[r²SCAN+rVV10] cubic intermetallic NbMn2Al (Fm-3m, #225), ferromagnetic: density of states N(E) averaged over approximately EF ± 0.4 eV = 0.667 states/eV per atom, spin polarization ratio near the Fermi energy = 13.35 %, largest single-site spin moment (m_max) = 2.748 Bohr magnetons